DFT results

formula; space group; theory; remark; mixing energy relative to Cd₄OS₃ and Cd₄OSe₃ in the Pmn21 structure [meV/atom]
Cd₈O₂Se₅S; #1; WC; doubtful: it includes the strain energy of another functional's geometry; 0.447